Calculated properties

With GAM, we obtain for a Cd-on-Zn substitution in ZnTiSiO₅ (space group Cc, #9) (1 in every 4 substituted) a calculated largest Eg near the Fermi energy of 2.885 eV and a calculated energy of the lowest unoccupied state relative to the highest occupied state of 2.885 eV.
With PBEsol, we obtain for a neutral Ta monovacancy in TaV₂Fe₃ (space group P4/mmm, #123) (24 atoms per supercell, pure elements as reference) (remark: doubtful: the cells may be in different spin or electronic states, so their differences needn't come from the stated change) a ΔEf of 3.5 eV.
Calculations on a neutral Zr monovacancy (site 2 of 2) in Zr₆C₃O₂ (space group C2/m, #12) (33 atoms per supercell, pure elements as reference) with HSE06 (remark: doubtful: it includes the strain energy of another functional's geometry) yield a ΔEf of 4.1 eV.
With PBEsol, we obtain for the (11-20) surface of HNiOCl (space group P63mc) (5.0 Å film) a magnetic moment of 0.5 μ_B/atom.